DFT results

Within r2SCAN+U, orthorhombic MnCr2VO8 [Cmmm] is found to have a bare Drude plasma energy of 1.79 eV, a minimum Drude plasma frequency over polarization directions of 1.49 eV, a first (lowest) plasmon energy of 11.54 eV, a solar absorptance at zero transmittance of 72 %, a daylight transmittance of a 10 nm film of 66 % and a width of the photon-energy range with hyperbolic dispersion of 0.00 eV.
Within r²SCAN, orthorhombic Mg5In [Cmmm] is found to have a bare Drude plasma energy of 7.57 eV, a minimum Drude plasma frequency over polarization directions of 7.51 eV, a first (lowest) plasmon energy of 11.22 eV, a plasmonic figure of merit −ε′/ε″ at 633 nm of 2.3, a solar absorptance at zero transmittance of 13 % and a daylight transmittance of a 10 nm film of 20 %.
Within r²SCAN, hexagonal SrCo3Ga2 [P6/mmm] is found to have a bare Drude plasma energy of 4.10 eV, a minimum Drude plasma frequency over polarization directions of 3.56 eV, a first (lowest) plasmon energy of 14.10 eV, a plasmonic figure of merit −ε′/ε″ at 633 nm of 0.33, a solar absorptance at zero transmittance of 44 % and a daylight transmittance of a 10 nm film of 37 %.
PtInAl [Pnma] was studied in r²SCAN, where its bare Drude plasma energy equals 5.50 eV, its minimum Drude plasma frequency over polarization directions equals 4.98 eV, its first (lowest) plasmon energy equals 15.20 eV, its plasmonic figure of merit −ε′/ε″ at 633 nm equals 0.45, its solar absorptance at zero transmittance equals 32 % and its daylight transmittance of a 10 nm film equals 26 %.
Within r²SCAN, monoclinic Zr3PdGa3 [C2/m] is found to have a bare Drude plasma energy of 2.75 eV, a minimum Drude plasma frequency over polarization directions of 2.38 eV, a first (lowest) plasmon energy of 15.68 eV, a plasmonic figure of merit −ε′/ε″ at 633 nm of 0.00, a solar absorptance at zero transmittance of 46 % and a daylight transmittance of a 10 nm film of 31 %.
Within r²SCAN, orthorhombic Y2CoRhAl4 [Amm2] is found to have a bare Drude plasma energy of 3.55 eV, a minimum Drude plasma frequency over polarization directions of 3.11 eV, a first (lowest) plasmon energy of 15.04 eV, a plasmonic figure of merit −ε′/ε″ at 633 nm of 0.06, a solar absorptance at zero transmittance of 43 % and a daylight transmittance of a 10 nm film of 27 %.
TiCo2Cu [Fm-3m] was studied in r²SCAN, where its bare Drude plasma energy equals 3.96 eV, its first (lowest) plasmon energy equals 14.18 eV, its solar absorptance at zero transmittance equals 40 %, its daylight transmittance of a 10 nm film equals 19 % and its absorptive part ε2 of the interband dielectric function averaged from 800 to 2500 nm equals 43.
Within r²SCAN, orthorhombic Sc2ZrNi4Ge2Si2 [Immm] is found to have a bare Drude plasma energy of 2.81 eV, a minimum Drude plasma frequency over polarization directions of 2.34 eV, a first (lowest) plasmon energy of 17.98 eV, a solar absorptance at zero transmittance of 49 %, a daylight transmittance of a 10 nm film of 23 % and a width of the photon-energy range with hyperbolic dispersion of 0.00 eV.
rhombohedral La2RuZn16 [R3m] was studied in r²SCAN, where its bare Drude plasma energy equals 2.76 eV, its first (lowest) plasmon energy equals 12.82 eV, its plasmonic figure of merit −ε′/ε″ at 633 nm equals 0.35, its solar absorptance at zero transmittance equals 34 %, its daylight transmittance of a 10 nm film equals 19 % and its width of the photon-energy range with hyperbolic dispersion equals 0.00 eV.
Within r²SCAN, cubic CrIrGa2 [Fm-3m] is found to have a bare Drude plasma energy of 4.26 eV, a first (lowest) plasmon energy of 19.44 eV, a solar absorptance at zero transmittance of 49 %, a daylight transmittance of a 10 nm film of 30 % and an absorptive part ε2 of the interband dielectric function averaged from 800 to 2500 nm of 25.
orthorhombic VNiPt [Pmmm] was studied in r²SCAN, where its bare Drude plasma energy equals 4.76 eV, its minimum Drude plasma frequency over polarization directions equals 2.48 eV, its first (lowest) plasmon energy equals 12.25 eV, its solar absorptance at zero transmittance equals 36 %, its daylight transmittance of a 10 nm film equals 9 % and its width of the photon-energy range with hyperbolic dispersion equals 0.00 eV.
LiPrGe2 [Pnma] was studied in r²SCAN, where its bare Drude plasma energy equals 2.48 eV, its minimum Drude plasma frequency over polarization directions equals 1.85 eV, its first (lowest) plasmon energy equals 14.63 eV, its solar absorptance at zero transmittance equals 53 %, its daylight transmittance of a 10 nm film equals 27 % and its width of the photon-energy range with hyperbolic dispersion equals 0.00 eV.
orthorhombic CaW2B6 [Immm] was studied in r²SCAN, where its bare Drude plasma energy equals 4.62 eV, its minimum Drude plasma frequency over polarization directions equals 4.11 eV, its first (lowest) plasmon energy equals 20.90 eV, its solar absorptance at zero transmittance equals 47 %, its daylight transmittance of a 10 nm film equals 33 % and its width of the photon-energy range with hyperbolic dispersion equals 0.00 eV.
Within r²SCAN, tetragonal Y2MgRu5B2 [P4/mbm] is found to have a bare Drude plasma energy of 4.01 eV, a minimum Drude plasma frequency over polarization directions of 2.54 eV, a first (lowest) plasmon energy of 13.26 eV, a plasmonic figure of merit −ε′/ε″ at 633 nm of 0.52, a solar absorptance at zero transmittance of 38 % and a daylight transmittance of a 10 nm film of 38 %.
Within r²SCAN, tetragonal La3Ga4Cl [I4/mcm] is found to have a bare Drude plasma energy of 2.60 eV, a minimum Drude plasma frequency over polarization directions of 2.47 eV, a first (lowest) plasmon energy of 8.46 eV, a solar absorptance at zero transmittance of 48 %, a daylight transmittance of a 10 nm film of 23 % and a width of the photon-energy range with hyperbolic dispersion of 0.00 eV.
Within r²SCAN, Sc4PdAg2Al [R-3m] is found to have a bare Drude plasma energy of 4.09 eV, a minimum Drude plasma frequency over polarization directions of 3.49 eV, a first (lowest) plasmon energy of 12.05 eV, a plasmonic figure of merit −ε′/ε″ at 633 nm of 0.09, a solar absorptance at zero transmittance of 44 % and a daylight transmittance of a 10 nm film of 37 %.